Simulation summary

* BiSb5Se3Te6 [Cm, #8], sheet, 2L: PBEsol+D3 electron affinity χ 4.40 eV
* ordered Cd0.2Hg0.2Zn0.6S [R3m, #160]: GGA-PBEsol electron effective mass m* 0.12 mₑ
* ordered Sn0.5Si0.5O2 [P21/c, #14], (010) surface, 6.8 Å slab: HSE06@PBE calculated minimum direct band gap 3.773 eV
* B2 HfCo [Pm-3m], (110) surface, 6.7 Å film: GGA-PBE electronic DOS in a window of about ±0.2 eV centered on the Fermi energy 0.723 states/eV per atom, largest on-site spin moment 0.001 μ_B
* PtSe6SnTi [P3m1, #156], Cl atom occupying a Se lattice site (Cl(Se)) (site 1 of 6), substituted fraction x = 1/24: GGA-PBE electronic DOS in a window of about ±0.4 eV centered on the Fermi energy 0.306 states/eV per atom
* Ga2Sr [P6/mmm, #191], Ca atom occupying a Sr lattice site (Ca(Sr)), substituted fraction x = 1/8: GGA-PBE electronic DOS in a window of about ±0.4 eV centered on the Fermi energy 0.454 states/eV per atom
* HfNbAl6 [C2/m], Ge substituting for Al (next to 8 Al, 3 Hf and 1 Nb), 1 in 18: GGA-PBE electronic DOS in a window of about ±0.4 eV centered on the Fermi energy 0.241 states/eV per atom
* InAuPdSn [P3m1], (11-20) surface, 6.3 Å film: GGA-PBEsol surface energy γ 0.95 J m-2